Computed values

| Formula | Space group | Method | G-modulus [GPa] | Young's modulus (Y) [GPa] |
|---|---|---|---|---|
| HfTiTaC2N | P6_3mc | r2SCAN | 204 | 494 |